With r2SCAN+rVV10, we obtain for Cs2KCr3Te6 (space group C2/m) a net spin moment of 0.8 μ_B/atom.

Calculations on tetragonal lutetium tin telluride Lu₂SnTe (space group I4̄2d) with MACE-MPA-0 (machine-learned potential) yield a V/N of 40 Å3/atom.

With PBEsol+D3(BJ)-ATM+SOC, we obtain for a (112̄0) slab of Al₂InNAs₂ (about 8 Å thick (on the ordered crystal's own axes), with Sb for the outermost As) an ionization potential (IP) of 5.1 eV.

Calculations on cubic strontium gold phosphide SrAuP(001) (space group P2₁3) (9.8 Å film) with r²SCAN yield an ionization potential (IP) of 3.8 eV.

Calculations on a two-dimensional structure of rhombohedral cadmium chloride CdCl₂ (space group R3̄m) (3 layers) with r2SCAN+D3(BJ) yield a cleavage energy Ecl of 0.2 J/m2.

Calculations on monoclinic TiZr₂SiO₈ (space group Pm) with SevenNet-0 (machine-learned potential) (remark: doubtful: the cell and its end members may not have kept one structure) yield an energy relative to the composition-weighted average of ZrTiO₄ and ZrSiO₄ in their Pmn21 forms of -3.165 meV/atom.

Calculations on the (11-20) surface of CsMnBiCl6 (space group P312) (6.8 Å film) with HSE06 yield a surface energy per unit area of 0.1 J/m2.

Calculations on a neutral Zr vacancy (site 1 of 2) in Zr8ZnN4 (space group P-1) (26-atom cell) with r²SCAN yield an electronic DOS in a window of about ±0.4 eV centered on the Fermi energy of 0.586 states/eV per atom.

With GGA-PBEsol, we obtain for the (001) surface of orthorhombic CaPdIn₂ intermetallic (space group Cmcm) (15.5 Å film) a vacuum work function of 4.1 eV.

With MS1, we obtain for orthorhombic cadmium mercury sulfide CdHg₂S₃(100) (space group Cmc2₁) (6.2 Å film) an ionization potential (IP) of 6.0 eV.

Calculations on monoclinic BaSbAs(010) (space group P2₁/m) (6.4 Å film) with HSE06 (remark: doubtful: it includes the strain energy of another functional's geometry) yield a surface energy per unit area of 0.6 J/m2.

Calculations on trigonal ordered Hf₀.₅Zr₀.₂₅Ti₀.₂₅N(112̄0) (space group P3m1) (4.6 Å film) with HSE06 (remark: doubtful: it includes the strain energy of another functional's geometry) yield a surface energy per unit area of 2.6 J/m2.

Calculations on a neutral Al vacancy in In2Al2NAs3 (space group Amm2) (32-atom cell, from the pure elements) with GGA-PBEsol yield an E_form of 3.1 eV.

Calculations on Cl substituting for O in Ba2FeNbO6 (space group Fm-3m) (1 in 24) with N12 (remark: not the ground state; doubtful: it includes the strain energy of another functional's geometry) yield an energy of substitution of 2.1 eV.

Calculations on tetragonal calcium rhodium silicide CaRhSi(100) (space group P4/nmm) (4.1 Å film) with r²SCAN yield an electronic DOS in a window of about ±0.2 eV centered on the Fermi energy of 0.882 states/eV per atom.

With LDA, we obtain for tetragonal Y₄SiAs₂Se(100) (space group I4̄m2) (8.6 Å film) (remark: doubtful: it includes the strain energy of another functional's geometry) a surface energy per unit area of 0.9 J/m2.